DFT results

crystal  space group  system  functional  remark  E_form [eV atom⁻¹]  measured
PbBa2S3  P-3m1  -  DFT (r2SCAN)  -  -1.83  -
Ba2SrZr2TiO9  P-3m1  -  DFT (r2SCAN)  -  -3.57  -
Rh12V3Zr  Im-3m  -  PET-MAD-S 1.6 (machine-learned potential)  -  -0.49  -
HgO  P6_3mc  -  DFT-LDA  doubtful  -0.43  HgO (Pnma): formation enthalpy -90.79 kJ/mol, or -0.4705 eV/atom (298 K)
Pt4ScMgGe2  Amm2  -  hybrid DFT (HSE06)  doubtful: it includes the strain energy of another functional's geometry  -0.95  -
Pd8W  I4/mmm  -  DFT (PBEsol)  -  -0.14  -
SnIn4Au3  P4mm  -  MACE-MPA-0 (machine-learned potential)  doubtful: it relaxed to a cell whose proportions differ from the given one's by over 8%  -0.10  -
ordered BiSbS0.5Te2.5  -  isolated sheet  DFT (r2SCAN)  doubtful: it includes the strain energy of another functional's geometry  -0.19  -
In3Ga2P2Bi3  R3m  -  DFT (r2SCAN)  -  -0.06  -
PbHgCu2S3Se  P1  ordered, space group P1, 50% unlike pairs  hybrid DFT (HSE06)  doubtful: it includes the strain energy of another functional's geometry  -0.24  -
ordered Mo1.5W0.5TiC3  P-3m1  -  MS1  doubtful: it includes the strain energy of another functional's geometry  -0.15  -
FeCu7  Fm-3m  -  RPA@PBEsol  not the ground state; doubtful: it includes the strain energy of another functional's geometry  0.09  -